We ran r2SCAN molecular dynamics on the recoil ejection of HfF from the surface of hydroxylated monoclinic HfO2(001), with 7.6 bridging OH per nm², then modified (added HF: 0.9 per nm²) (kick along the outward normal to the group HfF as a whole, which has 6 Hf-O bonds to the surface and whose Hf lies 1.90 Å below the highest atom, 1.06 nm² cell at 0 K, one trajectory after a recoil of 18.02 eV, the departing fragment being the kicked atoms with any ligands that hung on them, less any that have broken away) (remark: may be off, as the trajectory didn't conserve energy well) and found that its rise of the departing fragment (at 115.82 fs) is 3.51 Å, its rise of the departing fragment (at 140.09 fs) is 4.03 Å, its rise of the departing fragment (at 163.88 fs) is 4.52 Å, its rise of the departing fragment (at 188.2 fs) is 5.00 Å, its rise of the departing fragment (at 215.06 fs) is 5.50 Å and its rise of the departing fragment (at 243.98 fs) is 6.01 Å.